compound & space group & case & observed & method & remark & result \\
\hline
PtPdTe4 & P21/c & (001) surface, 10.0 Å film & - & DFT-PBEsol & - & WF 4.53 eV \\
NbGe2 & P6222 & - & formation enthalpy -20.8 kcal/mol (298 K) & DFT-PBE & - & ΔH_f -0.36 eV atom⁻¹ \\
Ta2O5 & Cmmm & (110) surface, 11.0 Å film & - & DFT-PBEsol & - & average nearest-neighbor distance 1.905 Å; vertical distance between the film's topmost and bottommost nuclei 9.563 Å; shortest interatomic distance d_min 1.836 Å \\
FeS2 (iron disulfide) & - & film, in (001) orientation,, about 8 Å thick, with Te for the outermost S & - & DFT-PBE & - & ionisation energy 4.11 eV \\
rock-salt TaC & Fm-3m & (110) surface, 7.9 Å film & - & DFT-PBEsol & - & density of states N(E) averaged over approximately E_F ± 0.2 eV 0.475 states/eV per atom \\
ordered W0.5Mo0.5S0.25Se1.75 & Cm, #8 & neutral V(Mo) (site 1 of 2), 24-atom cell, from the pure elements & - & rev-vdW-DF2 & doubtful: it includes the strain energy of another functional's geometry & E_form 4.77 eV \\
rock-salt scandium nitride(001) slab & Fm-3m, #225 & 20.3 Å film & - & DFT-PBEsol & - & WF 3.66 eV \\
Li2LuIn(110) slab & Fm-3m, #225 & 9.6 Å film & - & DFT-PBEsol & - & density of states N(E) averaged over approximately E_F ± 0.2 eV 0.649 states/eV per atom \\
ordered AgTiSi0.5Ge0.5(100) slab & Pmn2_1, #31 & 7.6 Å film & - & DFT-PBEsol & - & WF 4.32 eV \\
TiNbB4 & Immm, #71 & - & - & DFT-PBE & - & ΔH_f -0.89 eV atom⁻¹ \\
ilmenite-type magnesium metastannate & - & - & MgSnO3 (phase not stated): optical gap 3.38 eV (film, direct allowed, spray-deposited from 1:1 Mg:Sn solution, annealed at 500 C, Tauc plot) & SCAN & - & theoretical energy gap 3.34 eV \\
Ge3N4 & P31c & S substituting for N (site 1 of 4), 1 in 16 & - & DFT-PBE & - & theoretical largest energy gap near the Fermi level 1.748 eV; theoretical HOMO-LUMO energy gap ΔE_HL 0.000 eV \\